DFT results

Rb3CoCl5 in No. 17 was studied in r2SCAN+U+rVV10, where its site magnetic moment (max.) equals 2.58 μ_B, its magnetization equals 0.00 T and its energy change from FM to the most stable non-FM ordering equals -12 meV per magnetic atom.

Within DFT (r2SCAN), Zr3O in Cmmm is found to have a mass per unit volume of 6.76 g cm⁻³, an E_coh of 6.49 eV/atom and a density of states at the Fermi energy of 0.441 per eV per atom.

BaPt in P63/mmc (no spin) was studied in r2SCAN+rVV10, where its formation enthalpy equals -0.85 eV/atom.

MnNbO3 in Im-3 was studied in DFT (r2SCAN), where its net spin moment equals 0.80 Bohr magnetons per atom.

TaBr2F2 in No. 7 was studied in hybrid DFT (HSE06), where its calculated energy band gap equals 1.87 eV.

Within DFT-PBE, CsCl-type LiPd in No. 221 is found to have a mass per unit volume of 7.02 g cm⁻³, an energy relative to competing phases of 21 meV per atom, an E_coh of 3.08 eV/atom and a density of states at the Fermi energy of 0.34 per eV per atom.

Within DFT (r2SCAN), NaPdGe in P213 is found to have a formation enthalpy of -0.24 eV/atom.

Nb2MoBe2 in No. 127 was studied in DFT (r2SCAN), where its mass per unit volume equals 7.31 g cm⁻³, its energy relative to competing phases equals -10 meV per atom, its E_coh equals 5.43 eV/atom and its density of states at the Fermi energy equals 0.53 per eV per atom.

Within DFT (r2SCAN), Ti2TcAu in Fm-3m is found to have a net spin moment of 0.00 Bohr magnetons per atom.

CdFeF4 in P2/c was studied in r2SCAN+U, where its calculated energy band gap equals 1.52 eV.

Ti2NiCu in No. 59 was studied in DFT-PBE, where its K_0 equals 131 GPa.

Within r2SCAN+D4, NbS2Br2 in No. 2 is found to have a volume of 24.9 A^3/atom.